First-principles data

With HISS, we obtain for chlorine substituting for oxygen in amorphous gallium zinc oxide with Ga:Zn = 1:1 (O site, d(O–Ga) = 1.84, 1.89 Å and d(O–Zn) = 1.91 Å in the pristine structure, E_F = E_CBM, chemical potentials from ½Cl2 and ½O2) (remark: a learned potential made the glass; not checked against measurements; one site in one model) a charged-state formation energy (q = +1) of 3.01 eV.